Computed values

compound, space group, system, theory, remark, result
OH-terminated amorphous InGaZnO4 (6.9 OH nm⁻²), -, "band of the skeletal bend at N bonded to two C and Si (the higher in wavenumber of 2 such; one mode per cell) at the reacting site before the step O-H* + O-SiH2(NEt2)* → (O)2SiH2* + HNEt2 (earlier: SiH2(NEt2)2 binds at O-H and loses NEt2 as HNEt2), A_cell = 1.2 nm²", rev-vdW-DF2, "such values missed their lab check in r2SCAN+rVV10; one small patch, and a learned potential made the glass", harmonic frequency ω 483 cm⁻¹
wurtzite GaN, P63mc, "B on Ga's site next to a vacancy of Ga, charge -1, C1 symmetry, local vibrational mode: the 3rd highest of 6 found about its light atoms, in a phonon gap", HSE06 at r²SCAN's lattice, "its lab check passed, but had no case like this", harmonic frequency ω 480 cm⁻¹
H-terminated Si(100)-(2×1) (one H per dimer atom), -, "band of the antisymmetric B-H stretch of BH2 bonded to B (one mode per cell) at the reacting site after the step Si-H* + B2H6 → Si-B2H5* + H2, A_cell = 1.2 nm²", rev-vdW-DF2, the product may have lower forms, harmonic frequency ω 2614 cm⁻¹
MgO(111) with a bridging OH density of 13.1 nm⁻², -, "band of the antisymmetric Mg-O stretch of O bonded to Hf and three Mg (one mode per cell) at the reacting site after the step O-H* + Hf(NMe2)4 → O-Hf(NMe2)3* + HNMe2, A_cell = 0.9 nm²", DFT (PBEsol), "such values missed their lab check in r2SCAN+rVV10; the product may have lower forms; less sure, as it couples to atoms that were held", harmonic frequency ω 487 cm⁻¹
(101)-oriented alpha-cristobalite SiO2 with 4.9 Q3 Si-OH surface sites per nm², -, "band of the O-H stretch of OH bonded to Si (the higher in wavenumber of 2 such; one mode per cell) at the reacting site after the step Y-O-H* + HfCl4 → Y-O-HfCl3* + HCl (earlier: YCp3 binds at O-H and loses Cp as CpH, then H2O replaces the grafted group's Cp with OH, releasing CpH (twice)), A_cell = 1.6 nm²", r²SCAN+rVV10, "such values missed their lab check in r2SCAN+rVV10; one OH had gained or lost an atom beforehand, which the equation doesn't show; the product may have lower forms", harmonic frequency ω 3849 cm⁻¹; anharmonic wavenumber estimated from a Morse potential 3665 cm⁻¹; harmonic frequency ω of the deuterated analog (D for H) 2803 cm⁻¹
amorphous Si3N4 slab bearing 4.3 NH2 and 4.3 NH per square nanometer of surface, -, "band of the Si-N stretch of NH bonded to Hf and Si (mixed with the bend of NH bonded to Hf and Si; one mode per cell) at the reacting site after the step N-H* + HfCl4 → N-HfCl3* + HCl, A_cell = 1.2 nm²", rev-vdW-DF2, "such values missed their lab check in r2SCAN+rVV10; one small patch, and a learned potential made the glass; the product may have lower forms", harmonic frequency ω 850 cm⁻¹
Ir(111) with no preadsorbed species, -, "band of the bend of CH bonded to two C, Ir and Pt (mixed with the C-C stretch of CH bonded to two C and Pt; C-C stretch of CH2 bonded to C and Ir; the 3rd highest in wavenumber of 5 such; one mode per cell) at the reacting site after the step Pt(MeCp)Me3 → C9H15Pt* + H* (Pt(MeCp)Me3 dissociates at a C-H bond of the ring's methyl), A_cell = 1.0 nm²", DFT (PBEsol), such values missed their lab check in r2SCAN+rVV10; the product may have lower forms, harmonic frequency ω 1170 cm⁻¹
OH-terminated amorphous Al2O3 (7.2 OH nm⁻²), -, "band of the bend of OH bonded to two Al (the 3rd highest in wavenumber of 3 such; one mode per cell) at the reacting site before the step O-H* + HfCl4 → O-HfCl3* + HCl, A_cell = 1.1 nm²", DFT (PBEsol), "such values missed their lab check in r2SCAN+rVV10; one small patch, and a learned potential made the glass; other bonds also changed, which the equation doesn't show; less sure, as it couples to atoms that were held", harmonic frequency ω 736 cm⁻¹